Computed values

Mg impurity at the hcp Ru (11-22)[1-100] symmetric tilt GB, taking the place of ruthenium atoms, 1.06 solute atoms per square nanometre
functional: DFT-r2SCAN
shortest Mg-Ru distance: 2.67 Å
Bader charge of the Mg solute: 1.60 e
expansion normal to the boundary, relative to the clean one: 0.01 Å